First-principles data

H₂As₂ZrO₆ in P3̄m1, no. 164, same cell size and shape as H₂P₂ZrO₆ | HSE06+D3 | mean distance to the nearest neighbour: 1.631 Å | mean distance from the As site to its 4 nearest neighbours: 1.615 Å
SrCd2PtPb in I4mm, on the lattice of SrMg2PtPb | r²SCAN | mean distance to the nearest neighbour: 2.851 Å | mean distance from the Cd site to its 8 nearest neighbours: 3.038 Å
V₂Ni₂PtPd in Pmm2, no. 25, -1.5% biaxial strain in (100), no Poisson relaxation | r²SCAN | mean distance to the nearest neighbour: 2.538 Å | shortest distance from Pd to its first shell of neighbours: 2.562 Å | longest distance from Pd to its first shell of neighbours: 2.666 Å
CuAlBr₄ in I4̄, no. 82, same cell size and shape as CuAlCl₄ | PBEsol | mean distance to the nearest neighbour: 2.321 Å | mean distance from the Br site to its 2 nearest neighbours: 2.348 Å